First-principles data

MACE-MPA-0 (machine-learned potential) run on Ru3Ni2Co2 (space group #12) finished: min. optical phonon freq. at Γ (imag. as negative) = 115.7 1/cm
PBEsol run on CoAg2Ni6Cu6 (space group #42), pressurized to 6 GPa finished: cell volume per atom = 11 Å^3/atom
PBEsol run on Cd3Mg3S2Te4 (space group #6) finished: cell volume per atom = 30 Å^3/atom
PBEsol run on HfCrAl6 (space group #123) finished: DOS within ~0.2 eV of EF = 0.409 states/eV per atom, spin polarisation in the vicinity of the Fermi level = 7.30 %, maximum local spin moment = 1.811 μ_B, magnetocrystalline anisotropy energy (positive for an easy axis) = 0.039 meV atom⁻¹, magneto-crystalline anisotropy energy (MAE) per volume (positive values favour an easy axis) = 0.402 MJ/m³, orbital part of the moment on the most strongly magnetic element = -0.006 μ_B
HSE06+BSE run on NaYbSe2 (space group P63/mmc) finished: refractive index at λ = 589 nm from the Bethe–Salpeter equation = 2.719
HISS run on C16H11ClO (space group #1) (remark: doubtful) finished: CBM effective mass = 5.20 m_0
MACE-MPA-0 (machine-learned potential) run on Ba2AgB2S6 (space group #12) finished: bulk modulus B0 = 34 GPa
PBEsol run on Hf2N2O (space group #12), (001) in-plane biaxial strain of -1% finished: directionally averaged hole effective mass (harmonic mean) = 0.852 m_0, E_strain = 3.337 meV atom⁻¹, mean in-plane stress σ∥ (positive = tensile) = -4.485 GPa
PET-OMAD-S (machine-learned potential) run on Cu3AsCl3 (space group Pm) finished: modulus of rigidity (Hill average) = 13.50 GPa, VRH-averaged elastic modulus E = 34.70 GPa, Hill-averaged Poisson ratio = 0.285, vL (polycrystal) = 3.245 km s⁻¹, transverse elastic wave velocity in the polycrystal = 1.778 km s⁻¹, elastic Debye temperature θD = 215.1 K
r2SCAN run on Ag2CdSnTe4 (space group #121), +2% [001] uniaxial strain finished: lowest photon energy hν with α ≥ 10 μm⁻¹ = 1.184 eV, reflectance at 589 nm = 26.47 %, n at 589 nm = 2.911, k at 589 nm = 0.735, n at 193 nm = 1.523, k at 193 nm = 2.077
PBEsol run on Hf5ZrSe3 (space group #146), in the Hf5ZrS3 lattice finished: elastic tensor component C33 = 272.0 GPa, elastic tensor component C44 = 122.3 GPa, Hill-averaged Poisson ratio = 0.363, vL (polycrystal) = 4.489 km s⁻¹, transverse elastic wave velocity in the polycrystal = 2.082 km s⁻¹, elastic Debye temperature θD = 261.9 K
GW (G0W0 from r²SCAN) run on MgBi2Te4 (space group #166) finished: computed energy gap = 1.2 eV